W6PCl17 (C2, monoclinic), (100) surface plane, outermost layer Cl, subsurface 3 Cl, from the bulk band edges; r2SCAN+U+rVV10; ionization potential 7.02 eV
GaN, vacancy–Mg defect pair (v_{N}–Mg_{Ga}); HSE06 hybrid DFT; binding energy (positive if they attract) (Mg_Ga(-1) + v_N(+3) → Mg_Ga–v_N(+2)) 1.58 eV; binding energy (positive if they attract) (Mg_Ga(-1) + v_N(+1) → Mg_Ga–v_N(0)) 0.85 eV